Calculated properties

| Crystal | Symmetry | System | Method | Remark | Result |
|---|---|---|---|---|---|
| a-Ti60Si15N25 | - | melt-quenched, atoms at rest | PBEsol + Kubo-Greenwood | the same calculation in r2SCAN missed its lab check on glasses; quenched so fast that a real film may be bonded otherwise; a learned potential made the glass | residual electrical resistivity 213 micro-ohm cm |
| amorphous Ti48Si12O40 | - | melt-quenched, atoms at rest | PBEsol + Kubo-Greenwood | the same calculation in r2SCAN missed its lab check on glasses; the true value may be far higher, owing to localization; a learned potential made the glass | residual electrical resistivity 302 micro-ohm cm |
| cubic ScAl3 | Pm-3m, No. 221 | tantalum atoms randomly occupying scandium lattice sites, 2.9 per 100 lattice sites, or 12% of the Sc sites, atoms at rest, averaged over directions | PBEsol + Kubo-Greenwood | the extrapolation to zero broadening is over 20% unsure | residual electrical resistivity 13.8 micro-ohm cm; residual resistivity per unit defect concentration 4.8 μΩ cm per % of sites |
| cubic CoSi2 | Fm-3m, No. 225 | rhodium atoms randomly occupying cobalt lattice sites, 12.1 per 100 lattice sites, or 36% of the Co sites, atoms at rest, averaged over directions | r2SCAN + Kubo-Greenwood on PBEsol geometries | - | residual electrical resistivity 38.6 micro-ohm cm; residual resistivity per unit defect concentration 3.2 μΩ cm per % of sites |
| cubic W | Im-3m, No. 229 | titanium atoms randomly occupying tungsten lattice sites, 6.0 per 100 lattice sites, atoms at rest, averaged over directions | PBEsol + Kubo-Greenwood | the extrapolation to zero broadening is over 20% unsure; spin-orbit coupling, which is left out, would probably raise it | residual electrical resistivity 6.3 micro-ohm cm; residual resistivity per unit defect concentration 1.1 μΩ cm per % of sites |
| cubic Cu | Fm-3m, No. 225 | tungsten atoms randomly occupying copper lattice sites, 5.8 per 100 lattice sites, atoms at rest, averaged over directions | PBEsol + Kubo-Greenwood | - | residual electrical resistivity 92.0 micro-ohm cm; residual resistivity per unit defect concentration 16 μΩ cm per % of sites |
| Rh | Fm-3m | randomly placed Mo atoms on Rh sites, 12.0 per 100 lattice sites, atoms at rest, averaged over directions | LDA + Kubo-Greenwood on PBEsol geometries | - | residual electrical resistivity 24.0 micro-ohm cm; residual resistivity per unit defect concentration 2.0 μΩ cm per % of sites |
| a-Ti48B12N40 | - | melt-quenched, atoms at rest | PBEsol + Kubo-Greenwood | the same calculation in r2SCAN missed its lab check on glasses; some light atoms bonded to each other; a learned potential made the glass | residual electrical resistivity 261 micro-ohm cm |
| cubic Al | Fm-3m, No. 225 | silver atoms randomly occupying aluminum lattice sites, 12.0 per 100 lattice sites, atoms at rest, averaged over directions | LDA + Kubo-Greenwood on PBEsol geometries | - | residual electrical resistivity 9.6 micro-ohm cm; residual resistivity per unit defect concentration 0.80 μΩ cm per % of sites |
| orthorhombic NiSi | Pnma, No. 62 | fluorine atoms randomly occupying silicon lattice sites, 6.2 per 100 lattice sites, or 12% of the Si sites, atoms at rest, averaged over directions | LDA + Kubo-Greenwood on PBEsol geometries | many defects may have changed form on relaxing; a cell changed shape, which a film might not allow | residual electrical resistivity 142 micro-ohm cm; residual resistivity per unit defect concentration 23 μΩ cm per % of sites |